Calculated properties

crystal; space group; case; functional; B_0 [GPa]; expt.
zinc blende aluminium phosphide; F4̄3m; -1.2% (001) biaxial strain; GGA-PBEsol; 91; unstrained AlP (F-43m): bulk modulus 95 GPa
α′-InAg₃; Pm3̄m; at a pressure of 7.5 GPa; GGA-PBEsol; 146; -
D022 titanium trialuminide; I4/mmm; at a pressure of 1.5 GPa; PET-OMAD-S (machine-learned potential); 107; TiAl3 (tI8, I4/mmm) at ambient pressure: bulk modulus 105.6 GPa (polycrystal, average of single-crystal constants)
HfTiCN; P4/mmm; -; PET-OMAD-S (machine-learned potential); 253; -
barium chloride; Fm3̄m; lattice fixed to that of SrCl₂; revPBE+D3; 51; unstrained BaCl2 (Pnma): bulk modulus 47.2 GPa
GaAl2NP2; P3m1; -; GGA-PBEsol; 103; -
chalcopyrite cadmium silicon arsenide; I4̄2d; -; PET-OMAD-S (machine-learned potential); 65; -
Li₂NaP; Fm3̄m; -; PET-OMat-S (machine-learned potential); 39; -